Computed values

Task: estimate the optB88-vdW//rev-vdW-DF2 result for the reaction Mo(N(CH3)2)4* + H* → Mo(N(CH3)2)3* + HN(CH3)2* on Mo(321) (remark: the same calculation in rev-vdW-DF2 missed its lab check; the barrier may be far too high, as the path may not begin at the reactant's lowest pose; only an estimate, as no saddle converged; further bonds break past the saddle).
Answer: activation barrier from the separately adsorbed reactants 0.85 eV

Q: What does rev-vdW-DF2 give for the Langmuir–Hinshelwood step Zn(C₂H₅)* + RuOF₄* → Zn(C₂H₅)F* + RuOF₃* on Ru(0001) (remark: this method missed its lab check; a lower minimum lies just before the saddle)?
A: The activation barrier from the separately adsorbed reactants is 0.16 eV.

Task: estimate the optB88-vdW//rev-vdW-DF2 result for the reaction Rh(acac)3* + H* → Rh(acac)2* + Hacac* on Rh(111) precovered with 7.6 H per nm² (1.57 nm² cell, Hacac: acetylacetone (enol), acac: acetylacetonate) (remark: the same calculation in rev-vdW-DF2 missed its lab check on clean surfaces' barriers; the barrier may be too high, as the path starts above the reactants' lowest state; DFT didn't follow the whole path).
Answer: activation barrier from the separately adsorbed reactants 1.85 eV